Calculated properties

RuCl adsorbed on the CH3-precovered Al-terminated RuAl(100) surface (5.6 CH3/nm²), slab area 1.07 × 10⁻¹⁴ cm² per cell
functional: r2SCAN+rVV10//rev-vdW-DF2
remark: the same calculation in rev-vdW-DF2 missed its lab check on clean surfaces
formation energy, ΔE_form, using solid Ru, HCl gas and H2 gas as references: -0.19 eV
ΔΔE_ads vs. clean surface (positive = weaker binding): 0.05 eV

CH3NCH adsorbed on the silicon-terminated (021) face of the C49 polymorph of TiSi2 (a axis shortest, b axis longest)
functional: RPBE//rev-vdW-DF2
remark: the same calculation in rev-vdW-DF2 missed its lab check
E_form (ref. CH4(g), NH3(g), H2(g)): 2.71 eV

AlCl3F adsorbed on the Al-terminated Al3Ti(110) surface
functional: optB88-vdW//rev-vdW-DF2
remark: the same calculation in rev-vdW-DF2 missed its lab check; some starts fell apart, so it may be short-lived
formation energy taking Al(s), HCl(g), HF(g) and H2(g) as the reference states: -6.91 eV

CH(ads) on (Ni,Si)-terminated NiSi(111) (Si precoverage = 7.8 atoms/nm²), slab area 1.16 × 10⁻¹⁴ cm² per cell
functional: r2SCAN+rVV10//rev-vdW-DF2
remark: the same calculation in rev-vdW-DF2 missed its lab check on clean surfaces; the surface itself rearranges
energy of formation from CH4(g) and H2(g): 0.83 eV
ΔΔE_ads vs. clean surface (positive = weaker binding): -0.12 eV

CH3CH(CH3)NCH adsorbed on the Al/Co termination of CoAl(110)
functional: r2SCAN+rVV10//rev-vdW-DF2
remark: the same calculation in rev-vdW-DF2 missed its lab check; the slab's lower magnetic state isn't used
E_form (ref. CH4(g), NH3(g), H2(g)): 2.55 eV

CH3CCH2/W(110) adsorption system
functional: r2SCAN+rVV10//rev-vdW-DF2
remark: the same calculation in rev-vdW-DF2 missed its lab check
energy of formation from CH4(g) and H2(g): 1.08 eV

substitutional nitrogen impurity (N_O) in amorphous Ga2O3, O site, originally CN = 3 with r(O–Ga) = 1.81, 1.87, 1.92 Å, EC − EF = 0, w.r.t. ½N2 and ½O2
functional: HSE06 (relaxed in HSE06)
remark: a learned potential made the glass; not checked against measurements, and a related check on crystals missed; one site in one model
defect formation energy E^f[X^q] for q = +1: 6.57 eV
defect formation energy E^f[X^q] for q = 0: 4.87 eV
defect formation energy E^f[X^q] for q = -1: 3.11 eV

interstitially incorporated O2 molecule in underdense amorphous InGaZnO4 (density 4.75 g cm⁻³), site next to a void, relaxing at q = 0 to triplet O2 with no O–metal bonds, Fermi level at the CBM, referenced to gas-phase O2
functional: DD-PBE0
remark: a learned potential made the glass; not checked against measurements, and a related check on crystals missed; without dispersion; one site in one model
defect formation energy E^f[X^q] for q = 0: -0.02 eV
defect formation energy E^f[X^q] for q = -1: -0.65 eV
defect formation energy E^f[X^q] for q = -2: -1.06 eV

CH2/Pt(111) adsorption system
functional: r2SCAN+rVV10//rev-vdW-DF2
remark: the same calculation in rev-vdW-DF2 missed its lab check
energy of formation from CH4(g) and H2(g): 0.69 eV

CN adsorbed on the Al/Rh termination of RhAl(110)
functional: RPBE//rev-vdW-DF2
remark: the same calculation in rev-vdW-DF2 missed its lab check
E_form (ref. CH4(g), NH3(g), H2(g)): 2.75 eV

CNH2/Ir(111) adsorption system
functional: r2SCAN+rVV10//rev-vdW-DF2
remark: the same calculation in rev-vdW-DF2 missed its lab check
E_form (ref. CH4(g), NH3(g), H2(g)): 0.54 eV

CHCH(O)CHC/Ru(0001) adsorption system
functional: rev-vdW-DF2
remark: this method missed its lab check
E_form (ref. CH4(g), H2O(g), H2(g)): 4.15 eV

atomically adsorbed hydrogen on Br-covered Mo3Si(110) (Si-terminated, initial Br coverage 7.4 per nm²), slab area 1.35 × 10⁻¹⁴ cm² per cell
functional: RPBE//rev-vdW-DF2
remark: the same calculation in rev-vdW-DF2 missed its lab check on clean surfaces
formation energy with H2(g) as the reference state: 0.01 eV
ΔΔE_ads vs. clean surface (positive = weaker binding): -0.05 eV

CCHCC adsorbed on the Al/Ir termination of IrAl(110)
functional: RPBE//rev-vdW-DF2
remark: the same calculation in rev-vdW-DF2 missed its lab check
energy of formation from CH4(g) and H2(g): 7.72 eV

Rh(CH3C(O)CHC(CH2)O)(acac) adsorbed on Si-terminated MnP-type RhSi(011) (axes b < a < c), acac: acetylacetonate
functional: r2SCAN+rVV10//rev-vdW-DF2
remark: the same calculation in rev-vdW-DF2 missed its lab check
formation energy taking Rh(s), CH4(g), H2O(g) and H2(g) as the reference states: 9.76 eV

CH3C(CH)(CH3)NH2 adsorbed on Cu(111)
functional: rev-vdW-DF2
remark: this method missed its lab check
E_form (ref. CH4(g), NH3(g), H2(g)): 3.55 eV

O interstitial in an amorphous In-Zn mixed oxide (In:Zn = 1:5 by moles of metal), at a site where it rests at charge 0 as a peroxide ion, with O bonded to Zn at 1.99 Å, Zn at 2.01 Å, Zn at 2.30 Å, and O bonded to Zn at 1.96 Å, Zn at 2.05 Å, Fermi level at the conduction band minimum, against ½O2
functional: DD-PBE0
remark: a learned potential made the glass; not checked against measurements, and a related check on crystals missed; a single hole may be bound too weakly; one site in one model
defect formation energy E^f[X^q] for q = -1: 0.70 eV

F interstitial in an amorphous In-Ga mixed oxide (In:Ga = 1:2 by moles of metal), site of a threefold-coordinated fluoride anion at charge -1, F bound to Ga at 2.01 Å and In at 2.21 and 2.30 Å, EF at the bottom of the conduction band, with respect to ½F2
functional: DD-PBE0
remark: a learned potential made the glass; not checked against measurements; one site in one model; includes a lasting rearrangement of the glass
defect formation energy E^f[X^q] for q = -1: -3.87 eV

an interstitial O2 molecule in amorphous In-Ga oxide (In:Ga = 1:5), at a site beside a void where it rests at charge 0 as a triplet O2 molecule, with O bonded to no metal, and O bonded to no metal, Fermi level at the conduction band minimum, against O2 gas
functional: HSE
remark: a learned potential made the glass; not checked against measurements, and a related check on crystals missed; without dispersion; one site in one model; includes a lasting rearrangement of the glass
defect formation energy E^f[X^q] for q = -2: -0.86 eV

hole-induced peroxide defect (self-trapped holes, net charge +2) in amorphous In-Ga-Zn oxide of atomic ratio In:Ga:Zn = 1:3:2, EF at the conduction band minimum, pristine-film reference, on atoms within a few Å of an O site with states at the VBM (original first shell: 2 Ga at 1.84 and 1.86 Å, 1 Zn at 1.97 Å)
functional: HISS
remark: a learned potential made the glass; not checked against measurements, and a related check on crystals missed; one site in one model
defect formation energy E^f[X^q] for q = +2: 5.04 eV

Al(CH3)3Cl/Co(0001) adsorption system
functional: optB88-vdW//rev-vdW-DF2
remark: the same calculation in rev-vdW-DF2 missed its lab check; a bond is so stretched that an adsorbate may be little more than its pieces; some starts fell apart, so it may be short-lived
formation energy taking Al(s), CH4(g), HCl(g) and H2(g) as the reference states: -0.83 eV

CH3CH2CHC* on Si-terminated t-WSi2(112)
functional: RPBE//rev-vdW-DF2
remark: the same calculation in rev-vdW-DF2 missed its lab check
energy of formation from CH4(g) and H2(g): 4.45 eV

self-trapped holes (a peroxide at charge +2) in amorphous In-Ga oxide (In:Ga = 3:1), on atoms within a few Å of an O site at the top of the valence band, originally bonded to In at 2.01 Å, In at 2.09 Å, In at 2.11 Å, Fermi level at the conduction band minimum, against the perfect film
functional: HISS
remark: a learned potential made the glass; not checked against measurements, and a related check on crystals missed; one site in one model
defect formation energy E^f[X^q] for q = +2: 3.16 eV

O-site N in amorphous In-Zn mixed oxide ([In]:[Zn] = 5:1), mean over sites, Fermi level at the conduction band minimum, against ½N2 and ½O2
functional: DD-PBE0
remark: a learned potential made the glass; not checked against measurements, and a related check on crystals missed; a single hole may be bound too weakly
defect formation energy E^f[X^q] for q = 0: 4.69 eV

molecular O2 interstitial defect in a-In2O3, averaged over sites bordering voids, Fermi level at the bottom of the conduction band, O2 gas as reference
functional: r²SCAN
remark: a learned potential made the glass; not checked against measurements, and a related check on crystals missed; without dispersion
defect formation energy E^f[X^q] for q = 0: 0.80 eV
defect formation energy E^f[X^q] for q = -1: 0.58 eV
defect formation energy E^f[X^q] for q = -2: 0.56 eV

Mo((CH3)3CN)(NH) adsorbed on Mo/N-terminated β-Mo2N(001)
functional: r2SCAN+rVV10//rev-vdW-DF2
remark: the same calculation in rev-vdW-DF2 missed its lab check; the program warned about an electronic state
formation energy taking Mo(s), CH4(g), NH3(g) and H2(g) as the reference states: 1.60 eV

nitrogen vacancy near the interface of silicon (001) with Si2N2O, 0.4 Å into the Si from interface 2, at a site bonded to 3 Si, Fermi level at the VBM of Si, against N2 molecules
functional: HSE
remark: one site in one model; not checked against measurements
E^f (q = +3): 2.09 eV
E^f (q = +1): 1.16 eV
E^f (q = 0): 2.59 eV
E^f (q = -1): 3.63 eV

CH3NCH adsorbed on Si-terminated NiSi2(111)
functional: rev-vdW-DF2
remark: this method missed its lab check
E_form (ref. CH4(g), NH3(g), H2(g)): 2.36 eV

atomically adsorbed hydrogen on Cl-covered CoSi2(111) (Si-terminated, initial Cl coverage 8.1 per nm²), slab area 1.12 × 10⁻¹⁴ cm² per cell
functional: r2SCAN+rVV10//rev-vdW-DF2
remark: the same calculation in rev-vdW-DF2 missed its lab check on clean surfaces; the surface itself rearranges
formation energy with H2(g) as the reference state: -0.34 eV
ΔΔE_ads vs. clean surface (positive = weaker binding): 0.16 eV

H(ads) on tetragonal MoSi2(112) with Si termination and 8.1 Cl(ads) per nm² already present, slab area 1.24 × 10⁻¹⁴ cm² per cell
functional: RPBE//rev-vdW-DF2
remark: the same calculation in rev-vdW-DF2 missed its lab check on clean surfaces; the surface itself rearranges; the layer has a lower arrangement that the search missed; may include a further rebuilding of the surface
formation energy with H2(g) as the reference state: -0.04 eV
ΔΔE_ads vs. clean surface (positive = weaker binding): 0.43 eV

BF2 on B-precovered Mo(321) (23.4 B/nm²), slab area 1.11 × 10⁻¹⁴ cm² per cell
functional: r2SCAN+rVV10//rev-vdW-DF2
remark: the same calculation in rev-vdW-DF2 missed its lab check on clean surfaces; the layer has a lower arrangement that the search missed
E_form (ref. HF(g), BH3(g), H2(g)): -3.86 eV
ΔΔE_ads vs. clean surface (positive = weaker binding): -0.10 eV

B2 on the Ru/Si-terminated CsCl-type RuSi(110) surface
functional: RPBE//rev-vdW-DF2
remark: the same calculation in rev-vdW-DF2 missed its lab check
energy of formation from BH3(g) and H2(g): -0.22 eV